compound, symmetry, system, method, remark, theoretical band gap [eV], lab value
Al6As5Sb, P3m1, under biaxial strain of +1% in the (0001) plane, HSE06@PBE, -, 1.29, -
PdBr2, C2/c, -, GW (G₀W₀@LDA), -, 1.51, -
scandium tantalate, Pmn21, -, HSE03, -, 5.46, -
hafnia, P42/nmc, -, GW (G₀W₀@LDA), -, 6.47, HfO2 (phase not stated): band gap 5.9 eV
ordered Sn0.25Si0.75O2, Fmm2, external pressure of 1 GPa, PBE, -, 3.40, -
rutile nickel(II) fluoride, -, -, HSE06, not the ground state, 5.52, band gap 9.0 eV
MgNiSe2 (magnesium nickel selenide), Cm, -, PBE, -, 0.00, -
rubidium hexafluoroarsenate, R-3, -, GW (G₀W₀@PBE), -, 9.80, -
Hf2ZrSe6 (hafnium zirconium selenide), P-31m, -, LDA, doubtful: the gap is so narrow that the bands may be crossed or inverted, 0.08, -
beta-H2CoO2, -, under biaxial strain of +0.8% in the (0001) plane, rev-vdW-DF2, -, 0.00, -
AlGa2As3 (aluminum gallium arsenide), I-4m2, -, PBEsol, -, 0.83, -
Ti-Ag-Ga compound TiAgGa2, P4/mmm, -, PBEsol, -, 0.00, -